First-principles data

Calculations on the etch step (*O)3Si(CH3) + HF(g) + HF(g) → (*O)3SiF + CH4(g) + HF(g) (HF replacing CH3, with a second HF as the proton's relay) on α-cristobalite SiO2 (101) slab, Si-CH3 coverage 4.9 nm⁻² (computational cell spanning 1.63 nm² in the surface plane) with r2SCAN+rVV10 yield an energy of the highest occupied state of the initial slab, referenced to vacuum of -7.32 eV, a slab LUMO energy vs. vacuum before the reaction step of -0.65 eV and a change Δp in the outward component of the cell's electric dipole moment from the starting surface to the activated complex of -0.20 e Å.
Calculations on the reaction InMe3 → InMe2* + Me* (dissociative adsorption) on bare GaN(10-10) (calculated in a cell of 0.99 square nanometers) with r2SCAN+rVV10 yield an energy of the slab's highest occupied state with respect to vacuum prior to reaction of -5.87 eV, an energy of the slab's lowest unoccupied state relative to the vacuum level before reaction of -3.95 eV and a change in the outward cell dipole on forming the adsorbed products, relative to the surface before the step of 0.30 e Å.
With r2SCAN+rVV10, we obtain for the etch step (*Ge)SiH2F + HF(g) → *GeH + SiH2F2(g) (HF breaking the last Si-Ge back bond) on (111) surface of germanium with every outermost atom terminated by a single hydrogen atom (computational cell spanning 1.25 nm² in the surface plane) (remark: its k-points omit Γ, so the gap may be too wide) an energy of the highest occupied state of the initial slab, referenced to vacuum of -4.78 eV, a slab LUMO energy vs. vacuum before the reaction step of -3.30 eV and an E_HOMO of the reacted slab (E_vac = 0, any gas product removed) of -4.69 eV.
With r2SCAN+rVV10, we obtain for the reaction O-BCl2* + H2O → O-BCl(OH)* + HCl (co-reactant's ligand exchange; following O-H* + BCl3 → O-BCl2* + HCl; the grafted B is bonded to two O of the surface) on hydroxylated monoclinic HfO2(-111), with 2.3 terminal OH and 2.3 bridging OH per nm² (calculated in a cell of 1.31 square nanometers) (remark: the reference surface relaxed to a lower form) an energy of the slab's highest occupied state with respect to vacuum prior to reaction of -7.31 eV and an energy of the slab's lowest unoccupied state relative to the vacuum level before reaction of -2.46 eV.
With r2SCAN+rVV10, we obtain for the reaction O-H* + Sn(NMe2)4 → O-Sn(NMe2)3* + HNMe2 (first ligand exchange) on hydroxylated monoclinic ZrO2(-111), with 4.5 bridging OH per nm² (calculated in a cell of 1.33 square nanometers) an energy of the slab's highest occupied state with respect to vacuum prior to reaction of -6.53 eV, an energy of the slab's lowest unoccupied state relative to the vacuum level before reaction of -2.10 eV and a change in outward electric dipole moment per cell on forming the activated complex from the unreacted surface of 0.38 e Å.
Calculations on the etch step (*Ge)GeH3 → *GeH + GeH2(g) (GeH2 leaving; once the site has reacted with 2 H2) on Si0.5Ge0.5(100)-(2×1), with one H on each dimer atom (1.22 nm² cell) with r2SCAN+rVV10 (remark: its k-points omit Γ, so the gap may be too wide; may include the relief of strain in an etched pit; one random arrangement of the alloy) yield an E_HOMO of the reacted slab (E_vac = 0, any gas product removed) of -5.09 eV and a vacuum-referenced energy of the slab's lowest unoccupied state after reaction and desorption of any volatile product of -3.26 eV.
Calculations on the etch step (*Cl)2(*O)2AlCl → the surface without it + AlCl3(g) (AlCl3 leaving; once the site has reacted with 3 HCl) on clean alpha-Al2O3 (1-102) (computational cell spanning 1.22 nm² in the surface plane) with r2SCAN+rVV10 (remark: other bonds change too) yield an E_HOMO of the reacted slab (E_vac = 0, any gas product removed) of -6.29 eV, a vacuum-referenced energy of the slab's lowest unoccupied state after reaction and desorption of any volatile product of -1.58 eV and a change in outward dipole moment per cell after the reaction step and removal of any gaseous product, relative to the surface before the step of 0.70 e Å.
With r2SCAN+rVV10, we obtain for the reaction H2S(g) → SH* + H* (dissociative adsorption; SH goes to the Al atom and H to the As atom) at two bonded surface atoms (bare Al and bare As) on clean (110) surface of AlAs (calculated in a cell of 1.36 square nanometers) (remark: its k-points omit Γ, so the gap may be too wide) an energy of the slab's highest occupied state with respect to vacuum prior to reaction of -5.81 eV and an energy of the slab's lowest unoccupied state relative to the vacuum level before reaction of -3.96 eV.